formula; symmetry; case; theory; magnetic ions' share of the states at the poorer edge of the gap by DMFT, taken as 0 if there is no gap or a wide band sets it [%]
monoclinic Fe(OH)3·H2O; No. 7; double counting: following, kelvin: 600; PBEsol+DMFT at 600 K; 45
orthorhombic cobalt palladium telluride CoPd2Te2; No. 72; -; PBEsol+DMFT at 600 K with a fixed double counting; 0.0
alpha-NiS; P63/mmc; j: 1.5, double counting: following, kelvin: 600; PBEsol+DMFT at 600 K with J = 1.5 eV; 44
Sr3CoO4; C2/c; double counting: following, kelvin: 600; PBEsol+DMFT at 600 K; 58